First-principles data

Formula	Space group	Case	Functional	Remark	Result
PbCdTe2	P3m1	-	GLLB-SC	-	hole mass (harmonic mean over directions) 0.518 m_e
B₆NP₅	No. 25	-3% isotropic strain within the (001) plane	DFT-LDA	-	hole mass (harmonic mean over directions) 0.345 m_e
wolframite-type gallium orthotantalate	No. 13	-2% isotropic strain within the (010) plane	HSE06 hybrid DFT	doubtful	hole mass (harmonic mean over directions) 1.230 m_e
Ba2GeO4	P21/c	-	DFT (PBEsol)	doubtful	hole mass (harmonic mean over directions) 2.317 m_e
C₈H₆Te₂	No. 14	-	SOGGA11	doubtful	hole mass (harmonic mean over directions) 2.726 m_e
beryllium magnesium telluride (Be₄MgTe₅)	No. 119	-	DFT (PBEsol)	-	hole mass (harmonic mean over directions) 0.360 m_e; shear modulus (Hill average) 29.11 GPa; Young's modulus (Hill average) 74.13 GPa; elastic constant C11 102.5 GPa; elastic constant C12 19.30 GPa
MgLa2SiO6	R-3	-	TM	-	hole mass (harmonic mean over directions) 1.739 m_e
C₂H₈CaN₂O₄Te₂	No. 14	pressure: 8 GPa	rVV10	-	hole mass (harmonic mean over directions) 1.413 m_e
C₂₂H₁₈N₄O₆S₂	No. 14	[100] axis strained uniaxially by +1%	r2SCAN+D3(BJ)-ATM	-	hole mass (harmonic mean over directions) 4.818 m_e; energy relative to the unstrained cell 0.103 meV/atom; uniaxial stress, positive in tension 0.315 GPa
CH4N2Se	P4/nmm	at 0.5 GPa	rev-vdW-DF2	-	hole mass (harmonic mean over directions) 1.586 m_e
In₄Al₃Sb₄As₃	No. 44	in the unit cell of Ga₄Al₃Sb₄As₃	DFT (PBEsol)	-	hole mass (harmonic mean over directions) 0.144 m_e
PbCd₃SeTe₃	No. 25	+0.5% isotropic strain within the (001) plane	r2SCAN meta-GGA	doubtful	hole mass (harmonic mean over directions) 0.871 m_e